Simulation summary

At the hybrid DFT (HSE06) level, neutral Li in an interstitial position in ZrTiGe₄O₁₂ (C2, No. 5) (relative to the pure elements, supercell of 36 atoms) (remark: doubtful: it includes the strain energy of another functional's geometry) shows an E_f of -1.92 eV. At the DFT (PBEsol) level, the Ca₂GeP₂(100) surface (Cmc2₁, No. 36) (7.6 Å thin film) shows an E_vac − E_VBM of 3.30 eV. According to DFT (PBEsol), the CeFe₂P₂(100) surface (I4/mmm, No. 139) (7.6 Å thin film) has a γ_surf of 1.95 J/m2. At the hybrid DFT (HSE06) level, substitutional Br on the Cl site (site 1 of 2) in Cs₄AuHCl₂ (P2/m, No. 10) (substitution level 1/8) shows a theoretical widest DOS gap near the Fermi level E_F of 3.275 eV and a theoretical electronic gap between occupied and empty levels of 3.275 eV. According to r2SCAN+SOC, neutral C in an interstitial position in Sc₃Ru₂Au (P4/mmm, No. 123) (relative to the pure elements, supercell of 24 atoms) has an E_f of 0.52 eV. According to DFT (r2SCAN), the (11-20) surface of KMnVF6 (P312) (8.2 Å film) has a mean nearest-neighbor separation of 1.987 Å, a film thickness (nucleus to nucleus) of 7.420 Å and a shortest interatomic distance d_min of 1.816 Å. At the DFT (r2SCAN) level, the (010) surface of HfZr2N (Immm) (8.8 Å film) shows a workfunction of 3.39 eV. According to DFT (PBEsol), Sn substituting for Ge in CoNiGe4 (Fmmm) (1 in 16) has a density of states N(E) averaged over approximately E_F ± 0.4 eV of 0.404 states/eV per atom. According to HISS, the Nb₆Cr₇(101̄1) surface (R3̄m, No. 166) (4.2 Å thin film) has a theoretical bandgap energy of 0.00 eV. According to HISS, the CoPd₃Ni₄(100) surface (I4/mmm, No. 139) (3.7 Å thin film) has a theoretical bandgap energy of 0.00 eV. According to DFT (r2SCAN), NaAg₄Cl₅ (I4/mmm, No. 139) has an enthalpy of formation of -0.92 eV per atom. According to r2SCAN+D3(BJ)-ATM, HfVO₄ (P2/c, No. 13) has a largest single-site spin moment (m_max) of 0.826 μB. At the DFT (PBEsol) level, a film with its surfaces parallel to the (001) planes of RhAsTe (approximately 12 Å thick) shows an a-axis lattice constant of 6.150 Å, a unit-cell edge length b of 6.150 Å, a mean nearest-neighbor separation of 2.477 Å and a separation of the outermost nuclei along the surface normal of 10.79 Å. At the DFT (r2SCAN) level, a neutral Pd-on-Cu antisite (site 2 of 2) in Y₅PdCu₄ (P4/mmm, No. 123) (40-atom simulation cell) shows a density of states N(E) averaged over approximately E_F ± 0.4 eV of 0.637 states/eV per atom. At the DFT (PBEsol) level, the (010) surface of NbTi5C6 (C2/m) (13.8 Å film) shows a workfunction of 3.86 eV. According to rVV10, substitutional Pt on the Ni site in Ni₂PTe₂ (P6₃/mmc, No. 194) (substitution level 1/12) has a density of states N(E) averaged over approximately E_F ± 0.4 eV of 0.640 states/eV per atom.